formula; symmetry; theory; remark; enthalpy of mixing ΔH_mix from the I4/mmm end members PdAu3 and PdCd3 [meV atom⁻¹]
orthorhombic AuCd2Pd; Fmmm; r2SCAN+SOC; doubtful: the cell and its end members may not have kept one structure; -130.6